Simulation summary

PBEsol predicts that Al substituting for In in Sr8MgIn2 (Immm) (1 in 6) has a substitutional energy of 0.81 eV. r2SCAN+rVV10 predicts that C_O (next to 1 Cu) in distrontium cuprate (Sr2CuO3) (Immm) (1 in 15) has a substitutional energy of 8.07 eV. r2SCAN+rVV10 gives Ge_Ga in Co7 Ga1 (Fm-3m) (1 in 4) a substitutional energy of 0.25 eV. MACE-MPA-0 (machine-learned potential) predicts that Zn_Cu in Al3 Cu2 Ni1 Zr3 (P31m) (1 in 6) has a substitutional energy of 0.12 eV. optB88-vdW gives Zn substituting for Cu in NbCuAl2 (P4/mmm) (1 in 8) (remark: doubtful: it includes the strain energy of another functional's geometry) a substitutional energy of -0.03 eV. HSE06 predicts that Ti_Mn in Cr1 Mn1 Si2 Y1 (I-4m2) (1 in 5) has a substitutional energy of -0.30 eV. TM gives Pb_Sb (site 1 of 2) in Sb5 Sc8 Sn1 (I-4) (1 in 10) (remark: doubtful: it includes the strain energy of another functional's geometry) a substitutional energy of 1.21 eV. MS-PBEl predicts that Au substituting for Cu in TiAgCu4 (F-43m) (1 in 16) (remark: doubtful: it includes the strain energy of another functional's geometry) has a substitutional energy of -0.10 eV.